Calculated properties

crystal, symmetry, functional, result
CsTlO2, R-3m, an optimally tuned hybrid (PBE-based), tuned short-range exact-exchange mixing parameter 14.0 %; spread Ω of the Wannier function used in the optimal tuning 1.32 Å²
chalcopyrite lithium indium telluride, I-42d, r²SCAN, net magnetization 0.00 μ_B/atom